gas-phase reaction MoF4(OH) → MoF4 + OH
functional: a collision-limit estimate on PBE0-D3(BJ)
remark: not checked against measurements
log10 of an upper bound on the high-pressure rate constant in s⁻¹ at 200 °C: -17.5
log10 of an upper bound on the high-pressure rate constant in s⁻¹ at 300 °C: -11.3
log10 of an upper bound on the high-pressure rate constant in s⁻¹ at 400 °C: -7.0

gas-phase reaction Si(NMe2)3(SMe) → Si(NMe2)3 + SMe
functional: a collision-limit estimate on ωB97M(2)//PBE0-D3(BJ)
remark: not checked against measurements
log10 of an upper bound on the high-pressure rate constant in s⁻¹ at 200 °C: -22.5
log10 of an upper bound on the high-pressure rate constant in s⁻¹ at 300 °C: -15.2
log10 of an upper bound on the high-pressure rate constant in s⁻¹ at 400 °C: -10.1